DFT results

crystal  case  functional  remark  energy of the deepest well located, relative to the separated reactants [eV]  reaction energy from the most strongly bound state found to the separated products [eV]
(112̄0) surface of α-AlF₃  ligand transfer F* + TiCl4 → Cl* + TiFCl3, which hands Cl to a top Al atom (originally bonded to 5 F), in-plane supercell area: 1.39 nm2  HSE06-D3(BJ)//r2SCAN+rVV10  not checked against measurements  -1.63  1.67